{"formula": "bare TiN(100)", "case": "reaction [C6H5N]H* + Ru(EtCp)(dmpd) → [C6H5N]Ru(EtCp)* + Hdmpd (Ru(EtCp)(dmpd) = (2,4-dimethylpentadienyl)(ethylcyclopentadienyl)ruthenium) at a full inhibitor layer of aniline (bound by aniline → C6H6N* + ½ H2; 4.5 per nm²), less one molecule per cell,, 1.78 nm² cell", "xc": "optB88-vdW//r2SCAN+rVV10", "remark": "not checked against measurements; from a constrained structure, not a true saddle", "apparent barrier (transition state vs. separated reactants) [eV]": 3.86}
{"formula": "amorphous SiO2 with 4.1 OH/nm²", "case": "reaction [C5H13O2Si]* + Ru(PhEt)(Et-chd) → [C5H13O2Si]Ru(PhEt)* + Et-chd (Ru(PhEt)(Et-chd) = (1-ethyl-1,4-cyclohexadiene)(ethylbenzene)ruthenium) at a full inhibitor layer of trimethoxy(propyl)silane (bound by Si(nPr)(OMe)3 + H* → SiC5H13O2* + CH4O; 2.8 per nm²), 1.45 nm² supercell", "xc": "HSE06-D3(BJ)//r2SCAN+rVV10", "remark": "not checked against measurements; from a constrained structure, not a true saddle; one patch of a glass that a learned potential made; the constraint may raise the top; the slab has a lower form; the true top may be higher", "apparent barrier (transition state vs. separated reactants) [eV]": 2.33}
{"formula": "Ru(0001) (clean surface)", "case": "reaction [C6H15O3Si]* + Ru(chd)(CO)3 → [C6H15O3Si]Ru(chd)(CO)2* + CO (Ru(chd)(CO)3 = tricarbonyl(1,3-cyclohexadiene)ruthenium) at a full inhibitor layer of trimethoxy(propyl)silane (bound by Si(nPr)(OMe)3 → SiC6H15O3* + ½ H2; 1.9 per nm²), 1.57 nm² supercell", "xc": "r2SCAN+rVV10", "remark": "not checked against measurements", "apparent barrier (transition state vs. separated reactants) [eV]": 1.34, "activation barrier relative to the adsorbed state [eV]": 2.05, "reaction energy from the separated reactants to the adsorbed products [eV]": 1.08, "energy of the separated products relative to the separated reactants [eV]": 1.26}
{"formula": "Cu(110) (clean surface)", "case": "reaction Hf(NMe2)4 → C8H23HfN4* + H* (by C-H scission; Hf(NMe2)4 = tetrakis(dimethylamido)hafnium) at a full inhibitor layer of butanethiol (bound by BuSH → C4H9S* + ½ H2; 5.6 per nm²), less one molecule per cell,, 1.08 nm² supercell", "xc": "r2SCAN+rVV10", "remark": "not checked against measurements; the inhibitors move aside, over an unknown barrier", "apparent barrier (transition state vs. separated reactants) [eV]": 1.16, "activation barrier relative to the adsorbed state [eV]": 1.96}
{"formula": "W(110) (clean surface)", "case": "reaction Ru(EtCp)2 → Ru(EtCp)* + EtCp* (Ru(EtCp)2 = bis(ethylcyclopentadienyl)ruthenium) at a full inhibitor layer of acetic acid (bound by AcOH → C2H3O2* + ½ H2; 7.4 per nm²), less one molecule per cell,, 1.48 nm² supercell", "xc": "optB88-vdW//r2SCAN+rVV10", "remark": "not checked against measurements; from a constrained structure, not a true saddle; the inhibitors move aside, over an unknown barrier", "apparent barrier (transition state vs. separated reactants) [eV]": 9.00, "activation barrier relative to the adsorbed state [eV]": 9.54, "shift of the transition-state energy by the inhibitor, inhibited less uninhibited surface, each at its best site [eV]": 11.76}
{"formula": "amorphous Al2O3 with 7.2 OH/nm²", "case": "reaction [C4H10O3P]* + Mo(CO)6 → [C4H10O3P]Mo(CO)5* + CO at a full inhibitor layer of butylphosphonic acid (bound by BuPO3H2 + OH* → PC4H10O3* + H2O; 5.4 per nm²), 1.11 nm² supercell", "xc": "r2SCAN+rVV10", "remark": "not checked against measurements; a higher saddle may lie on the way; from a constrained structure, not a true saddle; one patch of a glass that a learned potential made; the constraint may raise the top; the reference layer relaxed to a lower form; the slab has a lower form", "apparent barrier (transition state vs. separated reactants) [eV]": 1.78, "activation barrier relative to the adsorbed state [eV]": 2.25}
{"formula": "Mo(110) (clean surface)", "case": "reaction Mo(CO)6 → Mo(CO)5* + CO* at a full inhibitor layer of butylphosphonic acid (bound by BuPO3H2 → PC4H10O3* + ½ H2; 5.9 per nm²), less one molecule per cell,, 1.54 nm² supercell", "xc": "r2SCAN+rVV10", "remark": "not checked against measurements; from a constrained structure, not a true saddle; the reference layer relaxed to a lower form", "apparent barrier (transition state vs. separated reactants) [eV]": 6.61, "activation barrier relative to the adsorbed state [eV]": 7.05, "shift of the transition-state energy by the inhibitor, inhibited less uninhibited surface, each at its best site [eV]": 11.92}
{"formula": "amorphous InGaZnO4 with 6.9 OH/nm²", "case": "reaction O-H* + Hf(NMe2)4 → O-Hf(NMe2)3* + HNMe2 (Hf(NMe2)4 = tetrakis(dimethylamido)hafnium) at a full inhibitor layer of aniline (bound by aniline + OH* → C6H6N* + H2O; 4.3 per nm²), 1.16 nm² supercell", "xc": "optB88-vdW//r2SCAN+rVV10", "remark": "not checked against measurements; a higher saddle may lie on the way; may be too low, as electrons probably enter the slab's coarsely sampled conduction band; one patch of a glass that a learned potential made; the slab has a lower form", "apparent barrier (transition state vs. separated reactants) [eV]": 2.62, "activation barrier relative to the adsorbed state [eV]": 3.69, "shift of the transition-state energy by the inhibitor, inhibited less uninhibited surface, each at its best site [eV]": 4.62}
{"formula": "amorphous Si3N4 surface with 4.3 NH2 nm⁻² and 4.3 NH nm⁻²", "case": "reaction [C5H7O2]* + Ru(PhEt)(Et-chd) → [C5H7O2]Ru(PhEt)* + Et-chd (Ru(PhEt)(Et-chd) = (1-ethyl-1,4-cyclohexadiene)(ethylbenzene)ruthenium) at a full inhibitor layer of acetylacetone (enol) (bound by Hacac + NH2* → C5H7O2* + NH3; 3.4 per nm²), 1.16 nm² supercell", "xc": "HSE06-D3(BJ)//r2SCAN+rVV10", "remark": "not checked against measurements; from a constrained structure, not a true saddle; its edge-sharing tetrahedra may be unusually reactive; one patch of a glass that a learned potential made; the products lie above the transition state; the slab has a lower form", "apparent barrier (transition state vs. separated reactants) [eV]": 1.42}
{"formula": "amorphous SiO_x (x = 1.5) in a supercell of composition Si44O66", "case": "reaction Si-Si + NH3 → Si-NH2 + H-Si of one molecule with one Si-Si bond, 3-bond average, typical sites", "xc": "r2SCAN on r2SCAN+rVV10 geometries", "remark": "barely checked against measurements; the glass is a bond-switching model; probably about 0.2 eV too low, to judge by coupled cluster on molecules; many such bonds gave no path", "relative TS energy ΔETS (w.r.t. the gas-phase reactant and guest-free glass) [eV]": 2.80}
{"formula": "amorphous HfO2 with 6.7 OH per nm²", "case": "reaction O-H* + HfCp2Cl2 → O-Hf(C5H5)Cl2* + CpH (HfCp2Cl2 = dichlorobis(cyclopentadienyl)hafnium) at a full inhibitor layer of aniline (bound by aniline + OH* → C6H6N* + H2O; 4.2 per nm²), less one molecule per cell,, 1.19 nm² cell", "xc": "HSE06-D3(BJ)//r2SCAN+rVV10", "remark": "not checked against measurements; from a constrained structure, not a true saddle; one patch of a glass that a learned potential made", "apparent barrier (transition state vs. separated reactants) [eV]": 1.51, "activation barrier relative to the adsorbed state [eV]": 2.55, "shift of the transition-state energy by the inhibitor, inhibited less uninhibited surface, each at its best site [eV]": 2.35}
{"formula": "borosilicate glass with an atomic ratio B:Si = 4:15 (modeled as Si30B8O72)", "case": "reaction Si-O + H2O → Si-OH + H-O of one molecule with one Si-O bond, for one representative 1.62 Å Si–O bond, attacked Si coordinated by 4 O, leaving O by 2 Si, Si–O–Si angle 136°", "xc": "rev-vdW-DF2 on r2SCAN+rVV10 geometries", "remark": "barely checked against measurements; the glass is a bond-switching model; probably about 0.2 eV too low, to judge by coupled cluster on molecules; the highest of 2 saddles", "relative TS energy ΔETS (w.r.t. the gas-phase reactant and guest-free glass) [eV]": 1.38, "transition-state energy above the molecule's lowest state beside the bond [eV]": 1.26}